DFT results

AuKSe [Cmcm]
functional: r2SCAN+rVV10
n-type DOS effective mass: 0.87 m₀
conduction band effective density of states Nc at 300 K: 2e+19 cm⁻³
splitting between the lowest and second-lowest conduction bands: 0.07 eV
mh*: 0.90 m₀
valence band DOS mass: 1.0 m₀
300 K effective density of valence-band states NV: 2.5e+19 cm⁻³

Pt3Rh4V [I4/mmm]
functional: r²SCAN
D(EF) with spin-orbit interaction: 0.72 per eV per atom
cohesive energy including spin-orbit coupling: 5.43 eV/atom